heterostructure of SiO2 on 4H-SiC with (11-20) substrate orientation, C atom (bonded to 4 Si at 1.85 to 1.94 Å; 3.1 Å from the defect's centre; 3.8 Å into the 4H-SiC from the interface) at a C vacancy (charge +2; 6.9 Å into the 4H-SiC from the interface) in a stack | r2SCAN ΔSCF on HSE06 geometries (remark: atoms' shifts narrowly missed their lab check; one small model of the interface) | change in the same atom's C 1s binding energy on introducing the defect: 0.91 eV
superlattice of alternating (110) layers of perovskite SrTiO3 and CaTiO3, 1 and 3 cation planes in turn, stress-free, space group Pcc2, pseudocubic axes a ≤ b | DFT-LDA (remark: the same calculation in r2SCAN+rVV10 missed its lab check; the cell is polar, so this may be a frozen ferroelectric's response; omits the quantum motion that keeps real SrTiO3 non-polar) | soft-mode frequency (E ∥ a): 87 cm⁻¹ | soft-mode frequency along the b axis: 87 cm⁻¹ | polar soft-mode frequency ωSM along c: 95 cm⁻¹ | soft-mode fraction of the ionic dielectric tensor component ε_ion,aa: 0.13 | soft-mode fraction of the ionic dielectric tensor component ε_ion,bb: 0.13 | c-axis soft-mode contribution normalized to the c-axis ionic dielectric constant: 0.38